Computed values

r²SCAN+rVV10 with HSE06 band edges predicts that monolayer ZrSe3 on Cu(110) (remark: the sheet didn't stay whole; this method failed a lab check: a barrier's change between two contacts, against spectra) has an electron barrier of 0.23 eV and a hole barrier of 0.994 eV.

dielectric-dependent PBE0 predicts that the a-Sr$_{0.9}$Si$_{0.1}$O$_{1.1}$/4H-SiC insulator-semiconductor interface (remark: a learned potential made the glass) has a computed insulator gap of 4.718 eV.